When ScV2 (P6/mmm, No. 191) (+2% biaxial strain in the (0001) plane) is calculated with WC, the calculated band-gap energy is 0.00 eV. When Sc3HfCd4 (P4/mmm, No. 123) is calculated with r2SCAN, the cell volume per atom is 21.5 Å3/atom.